First-principles data

Q: What does HSE06+D3 give for Li4NbSe2Cl3 [P-6m2]?
A: The ΔH_f is -1.8 eV per atom.

Task: estimate the r2SCAN+rVV10 result for VTcBr6 [R3].
Answer: ΔH_f -0.9 eV per atom

Measurements on LiCN (Pnma) find a formation enthalpy of -121 kJ/mol.
Task: estimate the DFT-PBE result for LiCN [Pnma].
Answer: ΔH_f -0.3 eV per atom

Q: What does r2SCAN+U give for CrReO5 [P4/n]?
A: The ΔH_f is -1.8 eV per atom.